First-principles data

At the DFT (PBEsol) level, a neutral Co vacancy (13-fold site) in CuCo6Ti5 (space group C2/m) (24 atoms per supercell, pure elements as reference) shows a formation enthalpy of 0.8 eV. According to DFT-LDA, Mn4UP2 (space group P4_2/mnm) has a ΔHf of -0.7 eV per atom. At the HISS level, ordered In0.75Ga0.25Te(11-20) (space group R-3m) (10.7 Å thick film) (remark: doubtful: it includes the strain energy of another functional's geometry) shows a γ_surf of 0.2 J/m2. At the SCAN+rVV10 level, BiScSr2O6 (space group R-3) (remark: doubtful: it includes the strain energy of another functional's geometry) shows a ΔHf of -2.7 eV per atom. At the MACE-MPA-0 (machine-learned potential) level, Si4CSn3 (space group Cm) shows a θD^el of 259.6 K. At the PET-MAD-S 1.6+D3(BJ) (machine-learned potential) level, Ba3Al2Ge4 (space group C2/m) shows a ΔHf of -0.6 eV per atom. According to HSE06 hybrid DFT, a (100) film of Cu8Al (about 8 Å thick ({110} on the underlying cubic axes), with Co for the outermost Cu) has a DOS within ~0.2 eV of EF of 0.255 states/eV per atom, a spin polarization P close to the Fermi level of -7.70 % and a maximum local spin moment of 1.987 μ_B. At the PET-OMat-S (machine-learned potential) level, Pt4IrSc5 (space group P4/mmm) (remark: doubtful: the cell is unstable against strain in DFT) shows a B0 of 138 GPa. According to r2SCAN+D4, BiIn2Te(001) (space group Cmcm) (6.1 Å thick film) (remark: doubtful) has a DOS within ~0.2 eV of EF of 0.455 states/eV per atom. According to DFT (PBEsol), the (110) surface of V2Ru2Ga (space group Cmcm) (8.9 Å film) has a γ_surf of 3.0 J/m2. At the r2SCAN meta-GGA level, Pb substituting for Zr in ordered Hf0.5Zr0.25Ti0.25N (space group P4/mmm) (site fraction 1/4) shows a unit cell dimension a of 4.524 Å, a cell length c of 4.528 Å, an avg. dopant–NN distance (6 neighbors) of 2.358 Å and a volumetric strain based on volume per atom of 2.729 %. At the EAM (force field) level, Ni2Pt3Co(100) (space group C2/m) (19.4 Å thick film) shows a γ_surf of 2.4 J/m2. At the HSEsol level, a film, in (001) orientation, of Cu2Pt (slab thickness of about 11 Å) shows a workfunction of 5.4 eV. According to r2SCAN meta-GGA, Al4Ni3Ti (space group I4/mmm) has a DOS within ~0.2 eV of EF of 0.469 states/eV per atom, a spin polarization P close to the Fermi level of -7.02 % and a maximum local spin moment of 0.745 μ_B. At the DFT (PBEsol) level, Al4NiCo2Ru (space group P4/mmm) shows a unit cell dimension a of 5.727 Å, a cell length c of 2.912 Å, a mass density of 6.704 g/cc, a mean nearest-neighbour (NN) spacing of 2.490 Å and a mean Ni–neighbor distance (8 nearest neighbors) of 2.487 Å. At the DFT-LDA level, a neutral Pb vacancy (next to 1 S) in Pb4SSeTe2 (space group Pm) (32-atom cell, from the pure elements) (remark: doubtful: it includes the strain energy of another functional's geometry) shows a formation enthalpy of 1.8 eV. At the MACE-MPA-0 (machine-learned potential) level, Cu3Sn2Bi (space group P63/mmc) shows a cell volume per atom of 20 Å³ per atom. At the SevenNet-l3i5 (machine-learned potential) level, In substituting for Ge (site 4 of 6) in SnGe11 (space group C2) (site fraction 1/22) shows a substitution energy of 0.1 eV. At the DFT (PBEsol) level, half-Heusler IrZrAs(110) (8.6 Å thick film) (remark: doubtful) shows a workfunction of 3.9 eV. At the AM05 level, a neutral Na-on-Cd antisite in Na6CdGe2 (space group C2/m) (36-atom cell) (remark: doubtful) shows a DOS within ~0.4 eV of EF of 0.274 states/eV per atom. According to r2SCAN meta-GGA, GaIr2Ca2Ge (space group P4mm) has a DOS within ~0.4 eV of EF of 0.403 states/eV per atom, an isotropic shear modulus μ (Hill approximation) of 48.69 GPa, a Hill Young's modulus EH of 120.2 GPa, a C11 of 177.8 GPa, a C12 of 49.46 GPa and a C13 of 41.06 GPa. At the rSCAN level, NiRh5S8 (space group I-4m2) shows a DOS within ~0.4 eV of EF of 0.551 states/eV per atom. At the AM05 level, Ni substituting for Ru (site 3 of 3) in Al7RhRu6 (space group P4/mmm) (8.33% Ni substitution) shows a DOS within ~0.4 eV of EF of 0.620 states/eV per atom. According to HISS, GaLiSi2O6 clinopyroxene(001) (space group C2/c) (9.9 Å thick film) has an E_vac − E_VBM of 8.1 eV. At the PET-MAD-S 1.6 (machine-learned potential) level, Cd4PdZnPt6Y4 (space group Cm) shows a cell volume per atom of 20 Å³ per atom. According to HSE06 hybrid DFT, GaNiMnNb (space group F-43m) has a DOS within ~0.4 eV of EF of 0.520 states/eV per atom. According to r2SCAN meta-GGA, Mn6WMo2Si3 (space group C2/m) has a mean W–neighbor distance (8 nearest neighbors) of 2.492 Å and a mean Mo–neighbor distance (8 nearest neighbors) of 2.491 Å. According to DFT (PBEsol), P substituting for Te in Hf3Te (space group P1) (site fraction 1/8) has a substitution energy of -1.6 eV. According to sX-LDA, a neutral Al vacancy (site 2 of 2) in GaAl6As7 (space group R3) (56-atom cell) has a calculated widest gap in the density of states around EF of 0.875 eV, a total spin moment per cell of 3 μ_B and a maximum local spin moment of 0.331 μ_B. At the PET-OMAD-S (machine-learned potential) level, Pb substituting for Sn in SrIrZnSn (space group R3m) (1 in 8) shows a substitution energy of 0.6 eV. According to r2SCAN meta-GGA, As substituting for Pt in A15 PtMo3 (6.25% As substitution) has a DOS within ~0.4 eV of EF of 0.942 states/eV per atom. According to vdW-DF-cx, a sheet of SnPt2Se6 has an E_vac − E_VBM of 6.0 eV.